r²SCAN+U shifted to the HSE06 gap predicts that VOF [No. 14] has a calculated absorption onset energy minus bandgap of 0.10 eV, a direct absorption edge (α = 10 μm⁻¹) of 2.57 eV, an α at 589 nm (direct transitions only) of 0.00 per μm and a limiting efficiency of a 0.5-micrometre-thick solar cell based on the direct absorption spectrum of 11.6 %.

r²SCAN+U gives CaMnO2Cl [No. 12] a total magnetic moment per atom of 0.00 μB/atom.

r²SCAN+rVV10 predicts that C16H22CuN4O10 [No. 2] has an electron effective mass for density of states calculations of 15 m₀, a conduction band effective density of states Nc at 300 K of 1.5e+21 per cm³, an energy difference from the first conduction band to the next with the same spin of 0.91 eV, a ΔE from CBM to opposite-spin CBM of 0.92 eV, a valence band DOS mass of 13 m₀ and an effective density of states in the valence band at 300 K of 1.1e+21 per cm³.

r²SCAN+U gives SrV2(P2O7)2 [No. 2] a fractional change in magnetic moment per fractional change in volume of 0.09 and a bulk modulus (K) of 64.7 GPa.

r²SCAN gives RbSr2IO6 [No. 148] an EFG Vzz (O) of 13.8 ×10²¹ V/m², an asymmetry parameter of the electric field gradient at O of 0.14, an absolute value of the nuclear quadrupole coupling constant of oxygen of 8.56 MHz and a highest ν_NQR(O) of 2.56 MHz.

r²SCAN predicts that Co2In2Ga [No. 71] has a reflectance dip wavelength of 410 nm and a reflectance at the dip of 44 %.

r²SCAN predicts that Ag4AuZn10 [No. 12] has a D(EF) of 0.29 per eV per atom.

r²SCAN+rVV10 predicts that C10H11BrO3 [No. 9] has a Br 4p PDOS per atom integrated over occupied states of 5.1 and a band center ε_4p − E_VBM of occupied Br states of -2.64 eV.

r²SCAN gives Ni2CuZn [No. 123] a bulk resistivity times mean free path along the axis where the product is largest of 8.47 ×10⁻¹⁶ Ω m².

r²SCAN gives BaIn6 [No. 125] a Ba 5p PDOS per atom integrated over occupied states of 5.9, an occupied Ba 5p band centre relative to EF of -14.00 eV, an In 5s PDOS per atom integrated over occupied states of 1.2, an occupied In 5s band centre relative to EF of -5.33 eV, an In 5p PDOS per atom integrated over occupied states of 2.1 and an occupied In 5p band centre relative to EF of -2.76 eV.

r²SCAN+rVV10 predicts that Ba2AuZnN [No. 11] has a CIE L* of 61, an a* of -3, a b* value of -5 and a CIELAB chroma C* of 6.

r²SCAN gives Y3CoIn3Sn2 [No. 189] an In 5p PDOS per atom integrated over occupied states of 2.2, an occupied In 5p band centre relative to EF of -3.37 eV, a Sn 5s PDOS per atom integrated over occupied states of 1.3, an occupied Sn 5s band centre relative to EF of -8.05 eV, a Sn 5p PDOS per atom integrated over occupied states of 3.0 and an occupied Sn 5p band centre relative to EF of -2.82 eV.

r²SCAN gives ZrRhIrZn [No. 216] a B0 of 205 GPa.

r²SCAN+rVV10 predicts that Sr2AlTe4 [No. 11] has an E_form of -1.32 eV atom⁻¹.

r²SCAN+U predicts that SrLaCuRuO6 [No. 7] has an EFG Vzz (Sr) of -4.89 ×10²¹ V/m², an asymmetry parameter of the electric field gradient at Sr of 0.53, an absolute value of the nuclear quadrupole coupling constant of strontium of 36.1 MHz, a highest ν_NQR(Sr) of 5.87 MHz, an EFG Vzz (La) of -10.8 ×10²¹ V/m² and an asymmetry parameter of the electric field gradient at La of 0.50.

r²SCAN predicts that LaAg6In6 [No. 71] has a cell volume per atom of 21.3 A^3/atom.

r²SCAN+rVV10 shifted to the HSE06 gap gives C11H23Cl2NSi2Ti [No. 2] a direct absorption edge (α = 1 μm⁻¹) of 3.42 eV, a calculated absorption onset energy minus bandgap of 0.02 eV, a direct absorption edge (α = 10 μm⁻¹) of 3.43 eV, an α at 589 nm (direct transitions only) of 0.00 per μm and a limiting efficiency of a 0.5-micrometre-thick solar cell based on the direct absorption spectrum of 0.9 %.

r²SCAN+U+rVV10 gives Tl2MnIn2Cl6 [No. 12] a me* of 0.60 m₀.

r²SCAN predicts that TlIO4 [No. 88] has a calculated energy gap of 2.35 eV.

r²SCAN gives MgMnAs [No. 129] a manganese 3d density of states at the Fermi energy per eV per manganese atom of 0.91, an arsenic 4s density of states at the Fermi energy per eV per arsenic atom of 0.019 and an arsenic 4p density of states at the Fermi energy per eV per arsenic atom of 0.12.

r²SCAN predicts that Hf2(PO4)2(SeO4) [No. 9] has an O 2p PDOS per atom integrated over occupied states of 5.0 and a band center ε_2p − E_VBM of occupied O states of -2.84 eV.

r²SCAN+U predicts that K3LiCr2Cl9 [No. 164] has a distance to the convex hull of 33 meV atom⁻¹ and a density of 2.55 g/cm^3.

r²SCAN predicts that Ba2Au3Sn4Bi [No. 115] has an unscreened Drude plasma frequency ħω_p of 3.41 eV, a minimum Drude plasma frequency over polarization directions of 1.71 eV, an energy of the lowest plasmon mode of 11.15 eV, a plasmonic figure of merit −ε′/ε″ at 633 nm of 0.16, an absorptance averaged over the solar spectrum in the opaque limit of 40 % and a light transmittance τv of a 10 nm layer of 23 %.

r²SCAN predicts that Pd2Ag [No. 12] has an interband ε2 at 0.5 eV of 72, an interband ε2 at 0.75 eV of 46, an interband ε2 at 1 eV of 34, an interband ε2 at 1.25 eV of 27, an interband ε2 at 1.5 eV of 22 and an interband ε2 at 2 eV of 18.